According to r2SCAN+rVV10, an Sb adatom on suspended graphene with a V4 vacancy (a C atom plus its three nearest neighbours) (at the transition state for passing through) (remark: the spin state depends on the k-mesh) has a Sb magnetic moment (Hirshfeld) of 0.00 μ_B and a total spin moment M_tot of 0 μ_B.
At the transition-state theory on r2SCAN+rVV10 level, the reaction MoCl5 → MoCl4* + Cl* at a full inhibitor layer of acetylacetone (enol) (bound by Hacac + OH* → C5H7O2* + H2O; 3.1 per nm²) on amorphous Ta₂O₅ with 4.7 OH per 100 Å² of surface (1.27 nm² cell, gas at 10 Pa) (remark: not checked against measurements; a product has no bond to the surface, and might desorb; a surface atom is drawn up, over an unknown barrier; from a constrained structure, not a true saddle; one patch of a glass that a learned potential made; other bonds change too; the slab has a lower form; with estimated vibrations) shows a log10 of the rate constant of the reverse reaction in s⁻¹ at 400 °C of -1.4.